When C<sub>10</sub>H<sub>14</sub>O<sub>4</sub>Pt (space group P-1) (ε<sub>biax</sub> = -0.8% in the (001) plane) is calculated with rVV10, the electron effective mass is 2.62 m_e. When lithium tin chloride (LiSn<sub>2</sub>Cl<sub>5</sub>) (space group P1) (ε<sub>biax</sub> = +3% in the (001) plane) is calculated with r2SCAN-L, the electron effective mass is 1.16 m_e. When C<sub>12</sub>H<sub>14</sub>N<sub>4</sub>O<sub>2</sub> (space group P2<sub>1</sub>/c) (4.5 GPa) is calculated with HSE06+D3, the electron effective mass is 1.82 m_e. When tungsten indium oxide (WInO<sub>4</sub>) (space group P-3m1) (-3% (10-10) biaxial strain, out-of-plane dimension fixed) is calculated with DFT-r2SCAN, the electron effective mass is 1.89 m_e. We ran DFT-HSE06 on barium copper cadmium telluride (Ba<sub>2</sub>Cu<sub>2</sub>Cd<sub>2</sub>Te<sub>5</sub>) (space group P1) (0.5 GPa) and found that its electron effective mass is 0.36 m_e. When ZnS (space group P63mc) (+2.4% uniaxial strain along [11-20], other dimensions held) is calculated with DFT-r2SCAN, the electron effective mass is 0.19 m_e. As measured, unstrained ZnS (phase not stated) has an electron mass of 0.27 m_e (300 K, zincblende and wurtzite not distinguished). When In4SiO8 (space group C2/m) (at 4 GPa) is calculated with DFT-PBEsol, the electron effective mass is 0.22 m_e. When C7H7NO2S4 (space group P21/c) is calculated with HSE06+D3, the electron effective mass is 2.92 m_e. We ran r2SCAN+D3(BJ) on C<sub>4</sub>H<sub>4</sub>GaI<sub>3</sub>N<sub>2</sub> (space group P-1) and found that its electron effective mass is 5.07 m_e. We ran DFT-r2SCAN on K2NiF4-type calcium orthogermanate and found that its electron effective mass is 0.44 m_e. When Mo<sub>3</sub>S<sub>4</sub>Se<sub>2</sub> (space group Cm) is calculated with GFN1-xTB (tight binding) (remark: doubtful: it relaxed to a cell whose proportions differ from the given one's by over 8%), the electron effective mass is 0.89 m_e. When Cs2KInCl4 (space group Cm) is calculated with WC, the electron effective mass is 0.81 m_e. We ran rSCAN on wurtzite CdS (space group P63mc) (-1% biaxial strain in the (10-10) plane) and found that its electron effective mass is 0.15 m_e. When unstrained CdS (P63mc) is measured, the electron mass is 0.21 m_e (average weighted mass). When rhombohedral sodium silver aluminum chloride NaAg2AlCl6 (space group R3, No. 146) is calculated with DFT-r2SCAN, the electron effective mass is 0.37 m_e. We ran LAK on thortveitite (Sc2Si2O7) (space group C2/m) and found that its electron effective mass is 1.98 m_e. We ran DFT-HSE06 on CaSrSTe (space group R3m) and found that its electron effective mass is 0.38 m_e. We ran DFT-r2SCAN on BaPb2Te3 (space group P-3m1) and found that its electron effective mass is 0.27 m_e. When C<sub>18</sub>H<sub>12</sub>N<sub>4</sub> (space group P-1) (0.5 GPa) is calculated with PBEsol+D3(BJ), the electron effective mass is 1.41 m_e. When C7H8Cl2O4 (space group C2) (at 8 GPa) is calculated with HSE06+D3, the electron effective mass is 3.67 m_e. When barium bismuth tantalum oxide (Ba<sub>2</sub>BiTaO<sub>6</sub>) (space group C2/m) (ε<sub>biax</sub> = -3% in the (010) plane) is calculated with DFT-r2SCAN (remark: doubtful), the electron effective mass is 0.54 m_e. We ran DFT-HSE06 on LiCd2InTe4 (space group I-42m) and found that its electron effective mass is 0.16 m_e. We ran DFT-HSE06 on Tl<sub>2</sub>MgSiTeSe<sub>3</sub> (space group Cm) and found that its electron effective mass is 0.31 m_e. We ran DFT-HSE06 on magnesium tetraboride (MgB<sub>4</sub>) (space group Pnma) (+2.4% (100) biaxial strain, out-of-plane dimension fixed) and found that its electron effective mass is 0.43 m_e. We ran HSEsol on LiAg<sub>2</sub>SbS<sub>4</sub> (space group I-42m) and found that its electron effective mass is 0.26 m_e.